- C49 ZrSi2: GGA-PBE density of states within about 0.2 eV of the Fermi level 0.220 states/eV per atom
- CoVSi (#216), (110) surface, film 11.5 angstroms in thickness: GGA-PBE work function 4.4 eV
- Bi2O2Se (#139), (101) surface, film 7.5 angstroms in thickness: LDA electron affinity 3.3 eV
- Mg2CdHg3Te6 (C2): GGA-PBEsol hole mass (harmonic mean over directions) 0.106 m_e, energy of mixing from MgHg2Te3 and MgCd2Te3 in the I-4m2 structure 1.213 meV/atom
- GaPSe4 (I-4): GGA-PBE volume 28 Å³ per atom
- ordered Ge1.5Si1.5N4 (#5), O on the N site (ON) (site 1 of 4), dopant: O, 6.25%: HSE06@PBE (remark: doubtful) calculated widest gap near the Fermi level 1.418 eV, net spin moment of the cell 0.990 μB
- Fe (#229), (001) surface, film 13.8 angstroms in thickness: GGA-PBEsol (remark: doubtful: it includes the strain energy of another functional's geometry) surface energy 3.4 J/m² [expt.: Fe (α (bcc), Im-3m): mean surface energy = 2.2 J/m²]
- Ag3Au (#187), neutral Au antisite on the Ag site (AuAg) (next to 12 Ag), calculated in a cell of 36 atoms: GGA-PBE density of states within about 0.4 eV of the Fermi level 0.297 states/eV per atom
- GeAsSe, neutral Se vacancy (VSe) in a sheet, calculated in a cell of 24 atoms: GGA-PBEsol (remark: doubtful) electron affinity 4.4 eV
- H4SnN2F2 (#12), nanosheet, layer count 2: r²SCAN electron affinity 2.2 eV
- L12 InMg3 (#221): GGA-PBEsol lattice constant a 4.451 Å
- Co3Ge2Se2 (R-3m): GGA-PBEsol density of states within about 0.4 eV of the Fermi level 0.675 states/eV per atom
- InPr2Ge2 (#127): MACE-MPA-0 (machine-learned potential) energy of formation -0.7 eV per atom
- In3GaP4 (R3m), (11-20) surface, 8.2 Å film: GGA-PBEsol ionization potential 5.3 eV
- ordered Zn0.25Cd0.75Se (#215), neutral Se vacancy (VSe), 32-site supercell, all Δμ = 0 relative to the elemental phases: r2SCAN+rVV10+SOC (remark: doubtful: it includes the strain energy of another functional's geometry) defect formation energy 3.0 eV
- InSbSeTe2, nanosheet: HSE (remark: doubtful) electron affinity 4.8 eV
- Al4As3Bi (P3m1), neutral As vacancy (site 1 of 3), 32-atom cell: PBE+D3 (remark: doubtful) net spin moment of the cell 0.477 μB, largest spin moment on one atom 0.039 μB
- ordered AlAs0.375P0.125Sb0.5 (#119): r2SCAN+D3(BJ) energy of formation -0.4 eV per atom
- NiP2SnSe6 (C2): rev-vdW-DF2 mean spacing of the layers 6.615 Å
- Zn2CdS2Se (#44), (100) surface, film 6.0 angstroms in thickness: GGA-PBE ionization potential 5.8 eV
- ordered Zr0.5Ti0.5Si2 (#11), (010) surface, film 5.4 angstroms in thickness: GGA-PBEsol (remark: doubtful: it includes the strain energy of another functional's geometry) surface energy 1.9 J/m²
- MgSiO3 (C2/m): LDA hole mass (harmonic mean over directions) 2.563 m_e
- TaAs, (100) thin film, approx. thickness 9 Å, P instead of the outermost As: GGA-PBE work function 4.7 eV
- Sn3PtSe8 (P-3m1): GGA-PBE calculated gap between filled and empty levels 0.041 eV